Computed values

At the r2SCAN level, HLi2MgSb (P4/mmm, No. 123) shows a total DOS at the Fermi energy calculated with SOC of 0.05 per eV per atom.
According to r2SCAN+rVV10, FH3Si (P21/c, No. 14) has an E above hull of 32 meV per atom, a cohesive energy Ec of 3.36 eV per atom and a density ρ of 1.34 g/cm3.
At the r2SCAN level, AlNiPt2 (I4/mmm, No. 139) shows a modulus of elasticity in shear of 87.6 GPa, a modulus of elasticity in tension of 232 GPa, a Poisson's coefficient ν of 0.32, a density ρ of 14.5 g/cm3, a K of 221 GPa and a universal anisotropy of 0.49.
According to r2SCAN+rVV10, C22H36MnN6O12 (P-1, No. 2) has a manganese site moment of 4.23 Bohr magnetons.
According to r2SCAN, AcO6OsRb2 (Fm-3m, No. 225) has a net spin moment of 0.10 μB/atom.
According to r2SCAN+rVV10, C12H26Br2CaN6O8 (P-1, No. 2) has an elastic constant C44 of 8.6 GPa, an elastic constant C55 of 10.3 GPa, an elastic constant C66 of 9.2 GPa, an elastic constant C14 of -1.8 GPa, an elastic constant C15 of -1.7 GPa and an elastic constant C16 of 1.8 GPa.
At the r2SCAN+U level, Ag3FeO4 (I-42m) shows an imaginary part of the interband dielectric function at 3 eV of 2.9 and an imaginary part of the interband dielectric function at 5 eV of 2.1.
According to r2SCAN, Nd3O7Ru (Amm2, No. 38) has a shortest Ru–O distance of 1.92 Å and a shortest Nd–O distance of 2.28 Å.